First-principles data

crystal; method; remark; bond dissociation energy at 0 K [eV]
gas-phase dissociation PMe2(NHtBu) → PMe(NHtBu) + CH3; B2GP-PLYP-D3(BJ)//ωB97X-D3(BJ); not checked against measurements; 2.85
gas-phase dissociation AlH(tBu) → AlH + tBu; B2GP-PLYP-D3(BJ)//ωB97X-D3(BJ); not checked against measurements; 1.43
the gas-phase dissociation BCl2(OH2) → BCl(OH2) + Cl; ωB97M-V//ωB97X-D3(BJ); "not checked against measurements; a ligand is only loosely held, with no true bond"; 3.61
gas-phase dissociation As(iPr)Cl2 → AsCl2 + iPr; PBE0-D3(BJ)//ωB97X-D3(BJ); not checked against measurements; 2.41
the gas-phase dissociation Zn(allyl)Cl → ZnCl + allyl; r²SCAN-D4//ωB97X-D3(BJ); not checked against measurements; 2.24
gas-phase dissociation SeH(SiMe3) → SeH + SiMe3; PBE0-D3(BJ)//ωB97X-D3(BJ); not checked against measurements; 3.47
the gas-phase dissociation CoH(CO)2 → Co(CO)2 + H; CCSD(T)//ωB97X-D3(BJ); not checked against measurements; 1.99
gas-phase dissociation InH2Et → InHEt + H; ωB97M-V//ωB97X-D3(BJ); not checked against measurements; 3.04
gas-phase dissociation GaMe3(NMe3) → GaMe3 + NMe3; r²SCAN-D4//ωB97X-D3(BJ); not checked against measurements; 0.88
the gas-phase dissociation HfCpH → HfH + Cp; B2GP-PLYP-D3(BJ)//ωB97X-D3(BJ); "not checked against measurements; a ground state's spin is unsure; a structure keeps a stray imaginary mode"; 4.70
CH2Cl + Cl channel of gas-phase CH2Cl2 dissociation; PBE0-D3(BJ)//ωB97X-D3(BJ); not checked against measurements; 3.30
the gas-phase dissociation Mo(iPr)Cl5 → MoCl5 + iPr; r²SCAN-D4//ωB97X-D3(BJ); not checked against measurements; 0.45